Computed values

When TiMoN2 [Pmmn, #59] is calculated with hybrid DFT (HSE06), the D(E) averaged from about 0.2 eV below to about 0.2 eV above EF is 0.116 states/eV per atom.
When Ti2AgAl3 [Cmmm, #65] is calculated with HSE12, the D(E) averaged from about 0.2 eV below to about 0.2 eV above EF is 0.230 states/eV per atom, the Voigt–Reuss–Hill shear modulus is 77.41 GPa, the isotropic Young's modulus in the Voigt–Reuss–Hill (VRH) scheme is 190.9 GPa, the Poisson's ratio νH in the Hill approximation is 0.233, the longitudinal acoustic velocity (polycrystalline average) is 6.724 km s⁻¹ and the transverse elastic wave velocity in the polycrystal is 3.968 km s⁻¹.
We ran hybrid DFT (HSE06) on Y2ZnSb [Amm2, #38] and found that its D(E) averaged from about 0.2 eV below to about 0.2 eV above EF is 0.533 states/eV per atom and its average Fermi velocity is 4.061 10⁵ m/s.
We ran DFT (r2SCAN) on TaAu [P4/mmm, #123] and found that its D(E) averaged from about 0.2 eV below to about 0.2 eV above EF is 0.609 states/eV per atom and its average Fermi velocity is 6.724 10⁵ m/s.
We ran DFT (r2SCAN) on Ag7Cu [Fm-3m] and found that its D(E) averaged from about 0.2 eV below to about 0.2 eV above EF is 0.277 states/eV per atom.
When rocksalt tantalum monocarbide (-1.5% biaxial strain parallel to (110)) is calculated with SCAN, the D(E) averaged from about 0.2 eV below to about 0.2 eV above EF is 0.294 states/eV per atom and the average Fermi velocity is 10.01 10⁵ m/s.
When In2C3 [C2/m] is calculated with hybrid DFT (HSE06), the D(E) averaged from about 0.2 eV below to about 0.2 eV above EF is 0.066 states/eV per atom.
When RuRh2In [Fm-3m] is calculated with DFT (LDA), the D(E) averaged from about 0.2 eV below to about 0.2 eV above EF is 1.730 states/eV per atom, the average Fermi velocity is 1.790 10⁵ m/s, the DOS spin polarization near EF is -31.84 % and the maximum local spin moment is 1.271 μ_B.
When As4Te3 [R-3m, #166] (at 1.5 GPa) is calculated with TASK, the D(E) averaged from about 0.2 eV below to about 0.2 eV above EF is 0.081 states/eV per atom.
When RhNi3 [I4/mmm, #139] is calculated with DFT (PBEsol), the D(E) averaged from about 0.2 eV below to about 0.2 eV above EF is 1.430 states/eV per atom, the average Fermi velocity is 2.398 10⁵ m/s, the DOS spin polarization near EF is -36.36 %, the Voigt–Reuss–Hill shear modulus is 110.5 GPa, the isotropic Young's modulus in the Voigt–Reuss–Hill (VRH) scheme is 287.0 GPa and the elastic stiffness c11 is 325.6 GPa.
When YNiGa2 [R-3m, #166] (lattice parameters set to YNiSi2 values) is calculated with DFT (LDA), the D(E) averaged from about 0.2 eV below to about 0.2 eV above EF is 0.458 states/eV per atom and the average Fermi velocity is 5.129 10⁵ m/s.
We ran WC on RuIr3 [Pm-3m, #221] and found that its D(E) averaged from about 0.2 eV below to about 0.2 eV above EF is 0.924 states/eV per atom and its average Fermi velocity is 6.421 10⁵ m/s.